| Compound | Symmetry | System | Method | Remark | Result |
|---|---|---|---|---|---|
| H-terminated Si(100)-(2×1) (one H per dimer atom) | - | etch step (*Si)SiH3 → *SiH + SiH2(g) (SiH2 leaving; once the site has reacted with 2 H2), 1.18 nm² cell | r2SCAN+rVV10 | the saddle covers only part of the step | zero-point correction to the activation barrier -0.07 eV |
| fourth transition state in the aqueous cleavage of the Si-O bond of Si(OH)F2-OSiH3 (a cluster model of SiO2) by HF2⁻ | - | 2 further explicit waters, etchant at 1 mol/L, associative path; at this point: Si-O breaks | B3LYP-D4/C-PCM | - | length of the Si–O bond to the leaving group 2.836 Å; imaginary frequency (absolute value) 65 cm-1 |
| Mo3CoB3 | Cmcm | r2SCAN structure, axes a < b < c | r2SCAN meta-GGA | - | average Fermi velocity 3.15 ×10⁵ m/s |
| gaseous CuCl(OH)⁻ | - | singlet, anion of: chloro(hydroxo)copper | ωB97X-D3(BJ) | - | zero-point vibrational energy 0.354 eV |
| the aqueous cleavage of the Si-O bond of Si(CH2NH2)(OH)2-OSiH3 (a cluster model of a low-k film or a silane's monolayer) by HF with H3O⁺ | - | 3 further explicit waters, etchant at 1 mol/L, its parts already together, associative path | PBE0-D3(BJ)/SMD//B3LYP-D4 | this method missed its lab check | Gibbs free energy barrier at 25 °C (largest rise from the reactants or any preceding minimum) 29.4 kJ/mol; log10(k_Eyring/s⁻¹) per bond at 25 °C with 1 mol/L pre-associated etchant 7.6 |
| MoCl5 adsorbed on Mo(110) precovered with 5.3 Cl per nm² | - | 1.12 nm² cell | optB88-vdW//rev-vdW-DF2 | the same calculation in rev-vdW-DF2 missed its lab check on clean surfaces; the layer rearranges into a higher form than its reference, and a lower one may exist; it may split as it lands; an adsorbed state may be short-lived | change in adsorbate binding energy from the clean surface (positive = weakened, negative = strengthened) 1.72 eV |
| NEt3 adsorbed on TiN(111), with a full layer of O in the places of the next N | - | coverage 1.08 per nm², intact | r2SCAN+rVV10 | an idealized termination; a bond of the surface opens | deformation energy of the surface 1.46 eV; energy cost of distorting the adsorbate from its free geometry to its adsorbed geometry 0.25 eV; interaction energy of the deformed adsorbate and surface -2.98 eV; Ec^nl contribution to E_ads -0.46 eV |
| CuAl2 | I4/mcm | randomly placed interstitial H atoms, 2.9 per 100 lattice sites | DFT (PBEsol) | - | typical H–H NN distance 4.37 Å; typical nearest-neighbor distance from H to Cu 3.21 Å; typical nearest-neighbor distance from H to Al 1.66 Å; typical Cu–Cu NN distance 2.42 Å; typical nearest-neighbor distance from Cu to Al 2.51 Å; typical Al–Al NN distance 2.71 Å |
| amorphous In-Ga-Zn-O (In:Ga:Zn = 4:1:1) | - | O atom (bonded to 1 In and 2 Zn; 2.97 Å from the defect) at interstitial H (charge +1; as a hydroxyl; nearest metals In at 2.7 Å, Ga at 2.7 Å, In at 2.7 Å, In at 2.8 Å and In at 2.9 Å) | LAK on r2SCAN geometries | such values missed their lab check; a learned potential made the glass; the sign means little, as η is near 1 | ¹⁷O NMR quadrupolar coupling parameter C_Q -3.83 MHz |
| 4H-silicon carbide | - | P_Si-F_i associate, 4H polytype, charge 0, on the Si site with 4 C at 1.88 to 1.89 Å, atom: C with 1 P at 1.85 Å, 3 Si at 1.87 to 1.98 Å and 1 F at 2.24 Å, 1.8 Å from the defect | r2SCAN ΔSCF | such values missed their lab check | carbon 1s core-electron binding energy minus its value at the same site in the defect-free lattice 0.54 eV; ΔEB(C 1s) relative to the perfect-crystal C site average 0.51 eV; initial-state contribution to the C 1s core-level shift relative to the same site in the perfect crystal 0.65 eV; ΔEB(C 1s) due to final-state effects (vs. the same site in the pristine host) -0.11 eV |
| amorphous InGaZnO4 (cooled at 3 K/ps) | - | In atom (bonded to 5 O; 3.73 Å from the defect) at an O vacancy (charge +2; the missing O was bonded to 3 Ga; nearest metals Ga at 1.7 Å, Ga at 2.1 Å, Ga at 2.7 Å, Ga at 2.7 Å and In at 3.3 Å) | r2SCAN meta-GGA | such values missed their lab check, which had only other elements; a learned potential made the glass; includes a lasting rearrangement of the glass | nuclear quadrupole interaction constant C_Q(¹¹⁵In) -214 MHz; η (EFG) 0.21 |
| the gas-phase ion-pair formation e⁻ + MoH2Cl → MoHCl⁺ (rearranged) + H⁻ + e⁻ | - | - | PBE0-D3(BJ)//ωB97X-D3(BJ) | not checked against measurements | reaction threshold energy from thermochemistry at 0 K 9.88 eV |